First-principles data

At the r2SCAN level, 4H-zinc sulphide (ε_[112̄0] = +1.2%, uniaxial) shows a calculated band gap of 2.69 eV. Experiment gives unstrained ZnS (4H, P63mc) a band gap of 3.85 eV.

At the rev-vdW-DF2 level, hafnium diselenide (HfSe₂) (space group R3̄m) ((0001) biaxial strain, ε = -3%) shows an energy relative to the unstrained cell of 20.84 meV/atom and a mean in-plane stress, positive in tension of -4.405 GPa.

According to r2SCAN+D3(BJ), SnHfSe₂Te₂ (space group P3̄m1) has a volume of 28.3 Å³/atom.

At the PBEsol level, Ga₂CuTi₂Zr (space group I4/mmm) shows a formation energy of -0.39 eV/atom.